Calculated properties

r2SCAN+U run on Al₃VO₆ (R3, #146) finished: total magnetic moment per atom = 0.00 Bohr magnetons per atom
r2SCAN+U run on Mn(IO₃)₂ (manganese iodate) (P2₁, #4) finished: volume per atom = 15.5 Å³ per atom
DFT-r2SCAN run on Ca₅(PO₄)₃ (P6₃/m, #176) finished: bulk modulus B_0 = 67 GPa
DFT-r2SCAN run on PdAuPb₄ (P4/nbm, #125) finished: ΔE_f = -0.14 eV per atom
r2SCAN+rVV10 run on GeSb2Te4 (R3m) finished: bulk modulus B_0 = 33 GPa
DFT-r2SCAN run on Sr₄V₄O₁₁ (Pm, #6) finished: volume per atom = 12.3 Å³ per atom
r2SCAN+U+rVV10 run on Ba₂S₃ (I4₁md, #109) finished: bulk modulus B_0 = 40 GPa
GLLB-SC run on Ba₆SnNb₄O₁₈ (R-3m, #166) finished: calculated E_g,dir − E_g (GLLB-SC) = 0.00 eV
r2SCAN+rVV10 run on melilite-type Sr₂ZnGe₂OS₆ (100) finished: surface formation energy = 0.76 J/m²
DFT-r2SCAN run on PtTeO₄ (C2/c, #15) finished: shear modulus of elasticity = 19 GPa, Young's modulus = 49 GPa
a fit to the RPA's screening (on r2SCAN's bands) run on TaSbO₄ (P-1, #2) finished: range-separation parameter μ = 1.34 Å⁻¹
DFT-r2SCAN run on ZrPd₂ (I4/mmm, #139) finished: phonon-limited resistivity at 300 K along the most conductive direction (r2SCAN) = 13.39 μΩ·cm
DFT-r2SCAN run on Nb₅Si₃B (P6₃/mcm, #193) finished: total magnetic moment per atom = 0.00 Bohr magnetons per atom
DFT-r2SCAN run on CaAl₄ (I4/mmm, #139) finished: hyperbolic bandwidth = 0.14 eV, chroma √(a*² + b*²) = 7, CIE 1976 lightness (L*) = 82, CIELAB a* = 2, b* value = -7, plasma energy (minimum over polarisation directions) = 3.00 eV
r2SCANh run on PbGa2O5 (Cmcm) finished: ΔE_f = -1.57 eV per atom
r2SCAN, without spin-orbit coupling, at 300 K run on YAlCO (P6₃mc, #186) finished: electron effective mass for density of states calculations = 1.50 m₀, hole density-of-states effective mass = 1.87 m₀
Boltzmann equation in r2SCAN run on CuIn₃Se₅ (C222₁, #20), temperature: 300 finished: average lattice thermal conductivity at 300 K from the Boltzmann transport equation with r2SCAN = 3.31 W/(m K), minimum over directions of the r2SCAN lattice thermal conductivity (LTC) at 300 K = 2.77 W/(m K), κ_L,max/κ_L,min at 300 K (r2SCAN, BTE) = 1.32, r2SCAN BTE mode-averaged phonon linewidth normalized by frequency at 300 K = 1.92 %, relative coherence contribution to the lattice thermal conductivity at 300 K (BTE, r2SCAN) = 3.71 %
DFT-r2SCAN run on orthorhombic holmium orthoaluminate (121) (remark: 4f levels left out) finished: valence band maximum below the vacuum level = 6.68 eV
DFT-r2SCAN run on Ti4CNS2 (P-3m1) finished: volume per atom = 12.3 Å³ per atom
r2SCAN, for the best-conducting or the mean polarisation run on Sc₂Pd₅Ag (Pbam, #55) (remark: above a zero of ε1 at 0.85 eV that is too damped to count) finished: lowest plasmon energy (best-conducting or mean polarization) = 9.36 eV
G0W0@r2SCAN run on CsBa₂Bi₂O₇ (I4/mmm, #139) finished: quasiparticle band narrowing at the Fermi energy (G₀W₀ on top of r²SCAN) = -12 %, occupied quasiparticle bandwidth from one-shot GW on r2SCAN = 6.15 eV, Fermi-level renormalisation factor Z from single-shot GW on r²SCAN = 0.618
DFT-HSE06 run on La₅NiI₅ (C2/m, #12) finished: volume per atom = 34.7 Å³ per atom
DFT-r2SCAN run on La₂NiN (Cmcm, #63) finished: total magnetic moment per atom = 0.00 Bohr magnetons per atom
DFT-r2SCAN run on antiperovskite Ti3InC (Pm-3m) finished: total magnetic moment per atom = 0.00 Bohr magnetons per atom